DFT results

compound	symmetry	case	theory	remark	result
La2S2Te	I4/mmm	-	r2SCAN meta-GGA	-	onset energy of strong light absorption (abs. coeff. 10/μm) 2.433 eV; reflectivity R(λ = 589 nm) 28.93 %; RI at 589 nm 3.307; k (589 nm) 0.250; RI at 193 nm 1.778; k (193 nm) 1.638
AuPb	P63/mmc	-	HISS+SOC	-	Debye temperature ΘD from the average sound velocity 131.2 K
Mg4ZnHgAs4	P3m1	-1.5% uniaxial strain along [0001]	HSEsol	-	theoretical band gap 0.61 eV
Cl4Cu2Mg	Ama2	-	r2SCAN meta-GGA	doubtful: it includes the strain energy of another functional's geometry	heat of formation -1.17 eV atom⁻¹
Pt3S4Se4Zr	P3m1	at 1 GPa	r2SCAN+D3(BJ)	-	lattice parameter along the a axis 3.655 Å; lattice parameter c 21.08 Å; D_calc 7.630 g/cc; mean nearest-neighbor separation 2.489 Å; average distance from the Zr site to its 6 nearest neighbors 2.560 Å
AlAs2GaPd10	I4/mmm	-	optB86b-vdW	doubtful: it includes the strain energy of another functional's geometry	heat of formation -0.51 eV atom⁻¹
C3H9ClSi	P21/m	at 4 GPa	rVV10	-	hole effective mass (harmonic mean over directions) 1.413 m₀
Mo2Te6W	C2/m	+2.4% biaxial strain in the (001) plane, other dimensions held	r2SCAN+rVV10	doubtful: the average over energy may be far from the value at the Fermi level itself, and can even change the other way	N(E) within ~0.2 eV of EF 0.590 states/eV per atom
AuNi3S	Pm-3m	-	r2SCAN+rVV10	-	heat of formation -0.02 eV atom⁻¹
CsRbBa2P2	P-4m2	-	AM05	-	min. optical phonon freq. at Γ (imag. as negative) 38.29 cm^-1
AuCa2ClO2	R-3m	+2% biaxial strain in the (0001) plane, other dimensions held	r2SCAN meta-GGA	-	theoretical minimum direct energy gap 3.257 eV
Au2CdS4Si	Pmn21	-	PET-OMat-S (machine-learned potential)	-	GH 6.30 GPa; Hill Young's modulus EH 15.74 GPa; polycrystalline Poisson's ratio ν (Hill average) 0.250; longitudinal wave velocity of the polycrystalline aggregate 1.831 km s⁻¹; transverse wave speed cT in a polycrystalline solid 1.058 km s⁻¹; Debye temperature ΘD from the average sound velocity 120.5 K
Hf2LiNi3Al2	P3m1	-	MACE-MPA-0 (machine-learned potential)	-	min. optical phonon freq. at Γ (imag. as negative) 80.27 cm^-1
Hf2Ni2Pd2Sb4Ti	Pm	at 4 GPa	r2SCAN-L	-	N(E) within ~0.4 eV of EF 0.384 states/eV per atom
black orthorhombic CsI3Pb	-	+0.75% biaxial strain in the (001) plane	HSE06 hybrid DFT	-	theoretical minimum direct energy gap 3.301 eV
GeSbTa	P4/nmm	-	PET-OMat-S (machine-learned potential)	-	heat of formation -0.19 eV atom⁻¹
CoKO2	R-3m	-	GW (G₀W₀@PBE)	-	theoretical minimum direct energy gap 1.972 eV
Ni2O6Sr	P-31m	on the lattice of SrPt2O6	TM	-	net magnetic moment μ 0.22 μB per atom
Cl6GaRu	R-3	+3% biaxial strain in the (0001) plane, other dimensions held	HSE06 hybrid DFT	-	mean nearest-neighbor separation 2.388 Å; distance from gallium to the closest atom in its first coordination shell 2.416 Å; largest Ga–ligand distance in the first coordination shell 2.416 Å
C3MoSiZr	P3m1	-	PET-OMat-S (machine-learned potential)	-	GH 49.45 GPa; Hill Young's modulus EH 135.2 GPa; C11 263.8 GPa; C12 155.9 GPa; C13 119.5 GPa; C33 220.4 GPa
Ba4HfO12RuSn2	R-3m	-	mBJ	-	max. atomic spin moment ms 1.511 μB
In2GaAl2BAs6	P1	P1 order with 60% unlike pairs	r2SCAN meta-GGA	-	D_calc 4.929 g/cc; mean nearest-neighbor separation 2.368 Å; lattice parameter along the a axis 7.994 Å; b lattice parameter 8.059 Å; lattice parameter c 10.54 Å
As2AuSi4	C2/m	-	HSE06 hybrid DFT	-	heat of formation 0.19 eV atom⁻¹
C2H6Hg	P21/c	at 2 GPa	DD-r2SCANH	-	theoretical band gap 6.50 eV